a-Ga2O3, O atom (bonded to 3 Ga; 2.77 Å from the defect) (the higher in shift of 2 such) at an O vacancy holding one H (charge +1; as H on metal; the missing O was bonded to 4 Ga; nearest metals Ga at 1.8 Å, Ga at 2.1 Å, Ga at 2.2 Å, Ga at 2.3 Å and Ga at 3.4 Å)
functional: r2SCAN
remark: not checked against measurements; a learned potential made the glass; without the cell's charged background, about 0.2 eV higher per unit of positive charge; with the core hole its sign may differ
O 1s XPS binding energy shift (initial-state approximation) referenced to the mean of all O sites in the defect-free film: 0.31 eV
initial-state O 1s core-level binding energy shift relative to the same atom in the defect-free structure: 0.27 eV

N vacancy near the interface of Si3N4 deposited on the polar faces of Al0.25Ga0.75N, 2.3 Å into the amorphous Si3N4 from interface 2, the N face, (000-1), of Al0.25Ga0.75N against Si3N4, at a site bonded to 3 Si
functional: HSE06
remark: one site in one model; a nearby site is lower; a lower state of another sort isn't counted; the defect moves or rebonds away from this site; not converged with the cell's size; this method missed its lab check
defect effective U parameter centered on charge state 0: -0.71 eV
defect effective U parameter centered on charge state -1: 3.17 eV

clean TiN(100), reaction RuO4 → RuO3* + O* at a full inhibitor layer of pivalic acid (bound by tBuCOOH → C5H9O2* + ½ H2; 3.9 per nm²), 1.78 nm² cell, gas at 10 Pa
functional: transition-state theory on rev-vdW-DF2//r2SCAN+rVV10
remark: not checked against measurements; each molecule is taken to wait as the bound ion; from a constrained structure, not a true saddle; the reference layer relaxed to a lower form; the top may be a constrained point on the way into the layer; with estimated vibrations
log10 of the back-reaction rate constant in s⁻¹ at 250 °C: -16.8
log10 of the probability of reaction per gas-surface collision at 250 °C: -11.6

gas-phase dissociative attachment (e + Rh(CO)(N2) → CO + Rh(N2)⁻)
functional: ωB97M-V//ωB97X-D3(BJ)
remark: not checked against measurements; unsure, as CCSD(T) disagrees
thermodynamic threshold (T = 0 K): 1.45 eV

a-GaZnO (Ga:Zn = 1:5), Zn atom (bonded to 4 O; 3.73 Å from the defect) at an O vacancy (charge 0; the missing O was bonded to 4 Zn; nearest metals Zn at 1.5 Å, Zn at 1.6 Å, Zn at 2.3 Å, Zn at 2.4 Å and Zn at 3.6 Å)
functional: LAK on r2SCAN geometries
remark: such values missed their lab check; a learned potential made the glass
⁶⁷Zn quadrupole coupling constant (C_Q): 16.7 MHz

hydrogen diffusion from below toward the Rh(100) surface, 1.7 H atoms/nm², from its most stable site up to 2.15 Å deep to that on the surface
functional: BEEF-vdW on rescaled rev-vdW-DF2 geometries
overall ΔE‡ (no ZPE correction): 0.26 eV

V_S+V_S pair on adjacent sites of one surface sublayer in unsupported monolayer 1T-PtS2
functional: r2SCAN+rVV10+SOC
remark: such values missed their lab check
transition level ε(0/+) measured from the VBM: 0.27 eV
transition level ε(0/+) measured down from the CBM: 1.75 eV
absolute (+1/0) transition level (vacuum level = 0): -6.33 eV
transition level ε(-/0) measured from the VBM: 1.78 eV
transition level ε(-/0) measured down from the CBM: 0.23 eV
absolute (0/-1) transition level (vacuum level = 0): -4.82 eV

GaN (wurtzite), Mg content 16.7% and Hf content 16.7% of cation sites, stress-free, one quasi-random Ga32Mg8Hf8N48 cell
functional: r2SCAN
remark: not checked against measurements
unit-cell parameter a: 3.285 Å
c: 5.224 Å